dhcp Pd [P63/mmc] was studied in DFT (PBEsol), where its electronic DOS in a window of about ±0.2 eV centered on the Fermi energy equals 2.181 states/eV per atom and its avg. Fermi velocity v_F equals 2.292 10⁵ m/s.
Within DFT-LDA, a (001) film of ZrNi (about 8 Å thick, with Al for the outermost Ni) is found to have an electronic DOS in a window of about ±0.2 eV centered on the Fermi energy of 0.921 states/eV per atom.
RhCoAl2 [P4/mmm] was studied in WC, where its electronic DOS in a window of about ±0.2 eV centered on the Fermi energy equals 0.352 states/eV per atom, its avg. Fermi velocity v_F equals 3.621 10⁵ m/s, its degree of spin polarisation around E_F equals 26.78 % and its max. atomic spin moment m_s equals 0.281 Bohr magnetons.
Within DFT (PBEsol), purple plague (AuAl2) is found to have an electronic DOS in a window of about ±0.2 eV centered on the Fermi energy of 0.305 states/eV per atom and an avg. Fermi velocity v_F of 10.94 10⁵ m/s.
Within DFT (PBEsol), the Co3Fe2Ni (110) surface [Pmm2] (6.0 Å film) is found to have an electronic DOS in a window of about ±0.2 eV centered on the Fermi energy of 1.111 states/eV per atom, a degree of spin polarisation around E_F of -70.94 % and a max. atomic spin moment m_s of 2.739 Bohr magnetons.
the Rh2Cu3Al5 (010) surface [Cm] (6.1 Å film) was studied in DFT (PBE), where its electronic DOS in a window of about ±0.2 eV centered on the Fermi energy equals 0.464 states/eV per atom.
the titanium nitride (001) surface (4.2 Å film) was studied in r2SCAN meta-GGA, where its electronic DOS in a window of about ±0.2 eV centered on the Fermi energy equals 0.545 states/eV per atom.
Within DFT (PBE), the VPdNi (110) surface [Imm2] (8.6 Å film) is found to have an electronic DOS in a window of about ±0.2 eV centered on the Fermi energy of 1.262 states/eV per atom.
the HfZrIn2 (010) surface [P21/m] (4.1 Å film) was studied in DFT-LDA (remark: doubtful), where its electronic DOS in a window of about ±0.2 eV centered on the Fermi energy equals 0.856 states/eV per atom.
Within DFT (PBE), the MgPb (100) surface [Pmma] (16.0 Å film) (remark: doubtful: the k-mesh, or the interpolation on it, may be too coarse) is found to have an electronic DOS in a window of about ±0.2 eV centered on the Fermi energy of 0.425 states/eV per atom.
Within DFT (PBEsol), the iron (111) surface [Fm-3m] (15.7 Å film) (remark: doubtful) is found to have an electronic DOS in a window of about ±0.2 eV centered on the Fermi energy of 1.823 states/eV per atom.
the pyrite-type copper disulfide (001) surface (5.8 Å film) was studied in DFT (PBE), where its electronic DOS in a window of about ±0.2 eV centered on the Fermi energy equals 0.841 states/eV per atom.
Ni3Te2 [P21/m] was studied in r2SCAN meta-GGA, where its electronic DOS in a window of about ±0.2 eV centered on the Fermi energy equals 0.779 states/eV per atom.
the NiAl2 (100) surface [C2/m] (18.9 Å film) was studied in DFT-LDA, where its electronic DOS in a window of about ±0.2 eV centered on the Fermi energy equals 0.416 states/eV per atom.
the θ-Al2Cu (101) surface (5.7 Å film) was studied in WC, where its electronic DOS in a window of about ±0.2 eV centered on the Fermi energy equals 0.329 states/eV per atom.
the Lu2PBi (11-20) surface [R-3m] (6.0 Å film) was studied in DFT (PBE), where its electronic DOS in a window of about ±0.2 eV centered on the Fermi energy equals 0.543 states/eV per atom.
the B2 RuTi (110) surface (8.7 Å film) was studied in r2SCAN meta-GGA, where its electronic DOS in a window of about ±0.2 eV centered on the Fermi energy equals 0.635 states/eV per atom.
the NiAs-type chromium antimonide (10-10) surface (13.9 Å film) was studied in DFT (PBE), where its electronic DOS in a window of about ±0.2 eV centered on the Fermi energy equals 0.510 states/eV per atom and its max. atomic spin moment m_s equals 3.032 Bohr magnetons.
The (10-11) surface of Ag [R-3m] (4.9 Å film) was studied in SCC-DFTB (tight binding), where its electronic DOS in a window of about ±0.2 eV centered on the Fermi energy equals 0.362 states/eV per atom.
The (10-10) surface of delta-AuSn [P63/mmc] (15.3 Å film) was studied in r²SCAN+D3(BJ)-ATM, where its electronic DOS in a window of about ±0.2 eV centered on the Fermi energy equals 0.425 states/eV per atom.
Within DFT (PBE), Cr2C [P-3m1] is found to have an electronic DOS in a window of about ±0.2 eV centered on the Fermi energy of 0.733 states/eV per atom and an avg. Fermi velocity v_F of 3.737 10⁵ m/s.
Within DFT (PBE), the Fe2CoNi (110) surface [Pmmm] (4.1 Å film) is found to have an electronic DOS in a window of about ±0.2 eV centered on the Fermi energy of 1.049 states/eV per atom, a degree of spin polarisation around E_F of -63.32 % and a max. atomic spin moment m_s of 2.884 Bohr magnetons.
Within DFT (PBE), PtNiGeSi [Pmc21] is found to have an electronic DOS in a window of about ±0.2 eV centered on the Fermi energy of 0.255 states/eV per atom.
Within DFT (PBEsol), a (11-20) film of CdSnSb2 (about 7 Å thick (on the ordered crystal's own axes), with As for the outermost Sb) (remark: doubtful: the k-mesh, or the interpolation on it, may be too coarse) is found to have an electronic DOS in a window of about ±0.2 eV centered on the Fermi energy of 0.485 states/eV per atom.
the L10 NiFe (101) surface (12.1 Å film) was studied in DFT (PBE), where its electronic DOS in a window of about ±0.2 eV centered on the Fermi energy equals 0.790 states/eV per atom, its degree of spin polarisation around E_F equals -48.46 % and its max. atomic spin moment m_s equals 2.740 Bohr magnetons.
the WFe2Al (110) surface [Fm-3m] (6.2 Å film) was studied in DFT (PBE) (remark: not the ground state), where its electronic DOS in a window of about ±0.2 eV centered on the Fermi energy equals 0.907 states/eV per atom, its degree of spin polarisation around E_F equals -3.01 % and its max. atomic spin moment m_s equals 0.094 Bohr magnetons.
The (110) surface of zinc-blende GaBi [F-43m] (6.7 Å film) was studied in r²SCAN+rVV10, where its electronic DOS in a window of about ±0.2 eV centered on the Fermi energy equals 0.125 states/eV per atom.
A film, in (10-10) orientation, of Ta2GaC (about 8 Å thick (on the ordered crystal's own axes)) was studied in DFT (PBEsol), where its electronic DOS in a window of about ±0.2 eV centered on the Fermi energy equals 0.588 states/eV per atom.
Within DFT (PBEsol), the orthorhombic Ag3Sn (100) surface (4.8 Å film) is found to have an electronic DOS in a window of about ±0.2 eV centered on the Fermi energy of 0.513 states/eV per atom.
Within rev-vdW-DF2, an atomically thin sheet of Hf2S2SeTe [Pm] (2 layers) is found to have an electronic DOS in a window of about ±0.2 eV centered on the Fermi energy of 0.141 states/eV per atom.
the hexagonal close-packed nickel (0001) surface (8.2 Å film) was studied in DFT-LDA, where its electronic DOS in a window of about ±0.2 eV centered on the Fermi energy equals 1.963 states/eV per atom, its degree of spin polarisation around E_F equals -81.81 % and its max. atomic spin moment m_s equals 0.629 Bohr magnetons.
Within DFT (PBEsol), the molybdenum (001) surface (6.3 Å film) is found to have an electronic DOS in a window of about ±0.2 eV centered on the Fermi energy of 1.327 states/eV per atom.